Computed values

compound  space group  case  method  T_N^MF (HSE06, energy mapping) [K]  HSE06 Weiss constant from a fit to ordered spin states [K]  width of the magnon spectrum from mapping HSE06 energies of magnetic orders onto a spin model [meV]  spin-wave velocity v_sw from exchange constants fitted to magnetic orders in HSE06 [km s⁻¹]
Nb₂V₄O₉  P3̄c1  transition: Néel  HSE06 fit to orders  1052  -1173  195  44.3